With DFT (PBEsol), we obtain for bismuth orthotantalate (space group I4<sub>1</sub>/a) an energy relative to the Cmmm structure of -105.1 meV/atom.